Simulation summary

Sc4MgCu5 [P4/mmm] by r2SCAN meta-GGA (remark: metallic, and in good metals electrons carry most of the heat) -> bulk over shear modulus 2.07, longitudinal sound speed 5.31 km/s, transverse sound speed 2.88 km/s, mean sound speed 3.21 km/s, Debye temperature 374 K, minimum lattice thermal conductivity 0.94 W/(m K)
Mg2PdSn [Pmmn] by r2SCAN meta-GGA -> states at the Fermi level per eV per atom of its element (Pd 4d) 0.12, states at the Fermi level per eV per atom of its element (Sn 5s) 0.059, states at the Fermi level per eV per atom of its element (Sn 5p) 0.41